DFT results

## reaction MoBr4(g) + 2 H2O(g) → Mo(s) + O2(g) + 4 HBr(g)
r²SCAN+rVV10//rev-vdW-DF2 results
remark: this method missed its lab check, putting depositions too far uphill
electronic contribution to the reaction energy: 6.19 eV
free energy change of the reaction at 200 °C, 1 bar of each gas: 4.67 eV
free energy change of the reaction at 300 °C, 1 bar of each gas: 4.44 eV
free energy change of the reaction at 400 °C, 1 bar of each gas: 4.21 eV

## reaction Ru(cymene)(chd)(g) + 7 HCOOH(g) → Ru(s) + 14 CO(g) + 9 CH4(g), chd: 1,3-cyclohexadiene, cymene: p-cymene
r²SCAN+rVV10//rev-vdW-DF2 results
remark: this method missed its lab check, putting depositions too far uphill
electronic contribution to the reaction energy: 9.35 eV
free energy change of the reaction at 200 °C, 1 bar of each gas: -2.99 eV
free energy change of the reaction at 300 °C, 1 bar of each gas: -5.27 eV
free energy change of the reaction at 400 °C, 1 bar of each gas: -7.52 eV

## overall reaction Rh(CH2CHCH2)(CO)2(g) + (1/4) O2(g) → Rh(s) + (5/6) CH3CHCH2(g) + (5/2) CO(g)
optB88-vdW//rev-vdW-DF2 results
remark: this method missed its lab check, putting depositions too far uphill
electronic contribution to the reaction energy: 0.28 eV
free energy change of the reaction at 200 °C, 1 bar of each gas: -1.26 eV
free energy change of the reaction at 300 °C, 1 bar of each gas: -1.55 eV
free energy change of the reaction at 400 °C, 1 bar of each gas: -1.84 eV